Simulation summary

Sn2TiSe5S in Cm | r2SCAN+D3(BJ) | E_f: -0.71 eV per atom